Formula  Symmetry  System  Functional  Result
Al3GaN4  Pm-3m, cubic  neutral Ga monovacancy, 32-site supercell, all Δμ = 0 relative to the elemental phases  GGA-PBEsol  energy of formation 4.65 eV
MgCdSe2  P3m1, trigonal  neutral Mg monovacancy, 36-atom simulation cell  r²SCAN  average outward displacement of the defect's nearest neighbors -0.034 angstrom; largest host-atom relaxation distance 0.243 angstrom